Calculated properties

We ran r²SCAN on Mg3SeTe2 in P-6m2 and found that its conduction-band effective mass is 0.39 m₀.

We ran r²SCAN on In3Al5As8 in P3m1 and found that its conduction-band effective mass is 0.10 m₀.

We ran TPSS on In3AlN4 in Cm (remark: doubtful: the gap is so narrow that the bands may be inverted) and found that its conduction-band effective mass is 0.05 m₀.

We ran PBEsol on Mg6ZnO7 in R-3m (-2.25% biaxial strain in the (10-10) plane, other dimensions held) and found that its conduction-band effective mass is 0.46 m₀.

We ran r²SCAN on In2GaAlS6 in P-6m2 (pressure: 1 GPa) and found that its conduction-band effective mass is 0.16 m₀.

When Ce3SnO8 in P4/mmm is calculated with PBE, the conduction-band effective mass is 0.48 m₀.

We ran PBEsol on Cs2Sn2Cl3I3 in P-4m2 and found that its conduction-band effective mass is 0.23 m₀.

We ran LDA on Ca4CSeI2 in C2/m and found that its conduction-band effective mass is 0.52 m₀.

When Cs3Rb5O4 in R3m is calculated with r²SCAN, the conduction-band effective mass is 0.40 m₀.

When TiSiO4 in P2 (ε_[010] = -2.4%, uniaxial) is calculated with SCAN, the conduction-band effective mass is 1.90 m₀.

When gamma-CuBr in F-43m (under biaxial strain of +2% in the (111) plane, other dimensions fixed) is calculated with PBEsol, the conduction-band effective mass is 0.11 m₀. In the lab, unstrained CuBr (cubic (Td), F-43m) shows an electron mass of 0.25 m_e (single crystal).

We ran LDA on Sc3Al2N5 in C2/m and found that its conduction-band effective mass is 0.32 m₀.